Calculated properties

Q: What does DFT-r2SCAN give for a neutral vacant Si site in rhombohedral PbGeCSi [R3m] (vs. pure elements, 28 atoms/cell) (remark: doubtful: it includes the strain energy of another functional's geometry)?
A: The defect formation enthalpy ΔHf is 1.3 eV.

Q: What does DFT-PBEsol give for monoclinic In₄GaAs₂Sb₃ [Cm]?
A: The lowest zone-center optical phonon frequency (negative if imaginary) is 35.16 cm^-1.

Task: estimate the DFT-PBEsol result for trigonal Zn₆S₅Se [P3m1].
Answer: calculated max. energy gap near EF 1.373 eV and calculated occupied-unoccupied gap 1.373 eV

Task: estimate the DFT-PBEsol result for tetragonal Ba₃GeO₅ [I4/mcm].
Answer: formation enthalpy -2.6 eV atom⁻¹

Q: What does DFT-PBEsol give for orthorhombic palladium nickel silicide PdNiSi₂ [Pmc2₁]?
A: The lattice parameter a is 3.372 Å, the unit-cell parameter b is 5.842 Å, the lattice constant c is 5.348 Å, the mass density is 6.976 g/cc, the average nearest-neighbor distance is 2.327 Å and the smallest interatomic separation is 2.304 Å.

Q: What does HSE06@PBE give for orthorhombic SiMoN₂H₄ [Amm2]?
A: The calculated VBM–CBM gap is 2.6 eV.

Task: estimate the PET-OMAD-S (machine-learned potential) result for Bi incorporated on the Pb sublattice in orthorhombic scandium lead tantalum oxide ScPb₂TaO₆ [Amm2] (substitution level 1/6).
Answer: ΔE_sub 0.9 eV

Task: estimate the HSE06@PBE result for cubic zinc hafnium oxide Zn₂HfO₄ [Fd3̄m].
Answer: calculated max. energy gap near EF 4.333 eV and calculated occupied-unoccupied gap 4.333 eV